DFT results

When the initial uptake of (cyclopentadienyl)tris(dimethylamido)hafnium after the inhibitor acetylacetone (enol) (100 Pa; a layer with a one-molecule gap in each cell wherever it stays) on bare Cu(111) vs. a-SiO₂ (4.1 OH/nm²) (precursor at 10 Pa) is calculated with transition-state theory on optB88-vdW//r²SCAN+rVV10 (no better than guessing on published processes) (remark: r2SCAN+rVV10 missed its lab check on sticking probabilities; first steps on ideal surfaces, not a film's selectivity; one patch of a glass that a learned potential made; the slab has a lower form; this approach missed its lab check on selectivity; uptake on Cu(111) is rough), the base-10 logarithm of the uptake rate on Cu(111) relative to SiO₂ at 150 °C is -0.1, the base-10 logarithm of the uptake rate on Cu(111) relative to SiO₂ at 250 °C is -0.8 and the base-10 logarithm of the uptake rate on Cu(111) relative to SiO₂ at 350 °C is -1.6.